crystal & symmetry & system & functional & result & experimental value \\
\hline
As$_6$Ba$_4$Cd$_3$Li$_2$ & Cmcm & - & r2SCAN+rVV10 & D$_{calc}$ 5.60 g/cm³; energy relative to competing phases -27 meV per atom; E$_{coh}$ per atom 3.33 eV/atom & - \\
lithium rhodanide & Pmmn & - & r2SCAN+rVV10 & D$_{calc}$ 1.83 g/cm³; energy relative to competing phases 168 meV per atom; E$_{coh}$ per atom 4.71 eV/atom & - \\
Cs2NiF6 & Fm-3m & - & r2SCAN+rVV10 & D$_{calc}$ 4.31 g/cm³; energy relative to competing phases -108 meV per atom; E$_{coh}$ per atom 3.85 eV/atom & - \\
K2Bi7 & P-3m1 & - & DFT (r2SCAN) & D$_{calc}$ 7.78 g/cm³; energy relative to competing phases 62 meV per atom; E$_{coh}$ per atom 2.14 eV/atom; DOS at E$_F$ 0.41 per eV per atom & - \\
AsZr$_3$ & Pnma & - & DFT (r2SCAN) & D$_{calc}$ 6.91 g/cm³; energy relative to competing phases 32 meV per atom; E$_{coh}$ per atom 5.79 eV/atom; DOS at E$_F$ 0.90 per eV per atom & - \\
PdRb$_2$Te$_2$ & Immm & - & r2SCAN+rVV10 & D$_{calc}$ 5.12 g/cm³; energy relative to competing phases -31 meV per atom; E$_{coh}$ per atom 3.16 eV/atom & - \\
InLi$_3$ & Fm-3m & - & DFT (r2SCAN) & D$_{calc}$ 3.07 g/cm³; energy relative to competing phases 9 meV per atom; E$_{coh}$ per atom 2.07 eV/atom; DOS at E$_F$ 0.37 per eV per atom & - \\
BrF$_2$Rb & C2/m & - & r2SCAN+rVV10 & D$_{calc}$ 3.92 g/cm³; E$_{coh}$ per atom 2.92 eV/atom & - \\
Au$_2$BiTl & Amm2 & - & DFT (r2SCAN) & D$_{calc}$ 13.93 g/cm³; E$_{coh}$ per atom 2.83 eV/atom; DOS at E$_F$ 0.389 per eV per atom & - \\
CRb$_2$S$_3$ & Fmm2 & - & r2SCAN+rVV10 & D$_{calc}$ 2.28 g/cm³; energy relative to competing phases 139 meV per atom; E$_{coh}$ per atom 3.77 eV/atom & - \\
CuPSiZr & P4/nmm & - & DFT (r2SCAN) & D$_{calc}$ 5.84 g/cm³; energy relative to competing phases 19 meV per atom; DOS at E$_F$ 0.15 per eV per atom & - \\
PS$_2$SiZr$_2$ & P-4m2 & - & r2SCAN+rVV10 & D$_{calc}$ 5.02 g/cm³; energy relative to competing phases 18 meV per atom; E$_{coh}$ per atom 5.85 eV/atom; DOS at E$_F$ 0.30 per eV per atom & - \\
CaTl3 & Pm-3m & - & DFT (r2SCAN) & D$_{calc}$ 9.66 g/cm³; energy relative to competing phases -7 meV per atom; E$_{coh}$ per atom 2.37 eV/atom; DOS at E$_F$ 0.48 per eV per atom & - \\
IPtY & R-3m & - & r2SCAN+rVV10 & D$_{calc}$ 7.79 g/cm³; energy relative to competing phases 162 meV per atom; E$_{coh}$ per atom 5.23 eV/atom & - \\
SbSn$_2$Te & R-3m & - & DFT (r2SCAN) & D$_{calc}$ 6.69 g/cm³; energy relative to competing phases 55 meV per atom; E$_{coh}$ per atom 2.92 eV/atom; DOS at E$_F$ 0.59 per eV per atom & - \\
HNiSiZr & P-6m2 & - & DFT (PBEsol) & D$_{calc}$ 6.40 g/cm³; DOS at E$_F$ 0.40 per eV per atom & - \\
FNa$_3$Se & Pm-3m & - & r2SCAN+rVV10 & D$_{calc}$ 3.14 g/cm³; energy relative to competing phases 8 meV per atom; E$_{coh}$ per atom 3.33 eV/atom & - \\
NbI2Cl3 & Pmn21 & - & r2SCAN+rVV10 & D$_{calc}$ 3.59 g/cm³; energy relative to competing phases 59 meV per atom; E$_{coh}$ per atom 3.37 eV/atom & - \\
Ag2NiO2 & C2/m & - & DFT (r2SCAN) & D$_{calc}$ 8.53 g/cm³; energy relative to competing phases 34 meV per atom; E$_{coh}$ per atom 3.83 eV/atom; DOS at E$_F$ 0.32 per eV per atom & - \\
lead orthovanadate & C2/c & - & DFT (r2SCAN) & D$_{calc}$ 7.06 g/cm³; energy relative to competing phases -1 meV per atom; E$_{coh}$ per atom 5.19 eV/atom & - \\
NiAs-type cobalt monoantimonide & - & - & r2SCAN+rVV10 & D$_{calc}$ 9.18 g/cm³; E$_{coh}$ per atom 3.94 eV/atom; DOS at E$_F$ 0.59 per eV per atom & density = 8.8 g/cm³ \\
SeTh$_2$ & P6$_3$/mmc & - & DFT (PBE) & D$_{calc}$ 9.77 g/cm³; energy relative to competing phases 280 meV per atom; E$_{coh}$ per atom 5.81 eV/atom; DOS at E$_F$ 1.47 per eV per atom & - \\
BiLaO$_2$Te & Cmcm & - & r2SCAN+rVV10 & D$_{calc}$ 8.02 g/cm³; energy relative to competing phases 20 meV per atom; E$_{coh}$ per atom 5.17 eV/atom & - \\
CsBrF & P4/mmm & - & rev-vdW-DF2 & D$_{calc}$ 4.36 g/cm³; energy relative to competing phases 183 meV per atom; DOS at E$_F$ 0.20 per eV per atom & - \\
Hg$_2$Pd$_2$Ra & I4/mmm & - & DFT (r2SCAN) & D$_{calc}$ 11.02 g/cm³; energy relative to competing phases 57 meV per atom; E$_{coh}$ per atom 2.56 eV/atom; DOS at E$_F$ 0.31 per eV per atom & - \\
N$_3$TcTh$_2$ & Immm & - & DFT (r2SCAN) & D$_{calc}$ 11.20 g/cm³; energy relative to competing phases 8 meV per atom; E$_{coh}$ per atom 6.89 eV/atom; DOS at E$_F$ 0.15 per eV per atom & - \\
LaMg2NiIn2 & Cmcm & - & DFT (r2SCAN) & D$_{calc}$ 5.82 g/cm³; E$_{coh}$ per atom 3.14 eV/atom; DOS at E$_F$ 0.54 per eV per atom & - \\
Br$_4$InNa$_2$Tl & Amm2 & - & r2SCAN+rVV10 & D$_{calc}$ 4.81 g/cm³; energy relative to competing phases 32 meV per atom; E$_{coh}$ per atom 2.94 eV/atom & - \\
Na2MgH4 & I4/mmm & - & r2SCAN+rVV10 & D$_{calc}$ 1.46 g/cm³; energy relative to competing phases 18 meV per atom; E$_{coh}$ per atom 2.22 eV/atom & - \\
rhodium tribromide & C2/m & - & r2SCAN+rVV10 & D$_{calc}$ 5.50 g/cm³; energy relative to competing phases -563 meV per atom; E$_{coh}$ per atom 3.13 eV/atom & density = 5.56 g/cm³ (monoclinic) \\
bismuth sulfide bromide & Pmmn & without spin polarization & r2SCAN+rVV10 & D$_{calc}$ 5.86 g/cm³; E$_{coh}$ per atom 2.96 eV/atom & BiSBr (Pnma): density = 6.83 g/cm³ (298 K, X-ray) \\
BaGa$_2$H$_2$P & Cm & - & DFT (r2SCAN) & D$_{calc}$ 4.33 g/cm³; E$_{coh}$ per atom 3.14 eV/atom & - \\